{"formula": "zinc-blende GaSb", "sg": "F-43m", "case": "Be on Ga's site next to a vacancy of Sb, in its lowest form at each charge", "xc": "HSE06", "remark": "a charge isn't stable at this strain; not checked against measurements", "change in defect formation energy at -2% biaxial strain in the (001) plane, most favorable orientation, charge state +2, Fermi level at the VBM [meV]": 246, "formation energy at -1% strain under [110] uniaxial stress relative to the unstrained crystal, charge state +2, energetically most favourable orientation, Fermi level at the valence band maximum [meV]": 143}
{"formula": "C", "sg": "Fd-3m", "case": "Be on C's site next to N on C's site, in its lowest form at each charge", "xc": "HSE06", "remark": "a charge isn't stable at this strain", "change in defect formation energy at -2% biaxial strain in the (001) plane, most favorable orientation, charge state +1, Fermi level at the VBM [meV]": 450, "change in defect formation energy at +2% biaxial strain in the (001) plane, most favorable orientation, charge state +1, Fermi level at the VBM [meV]": -155}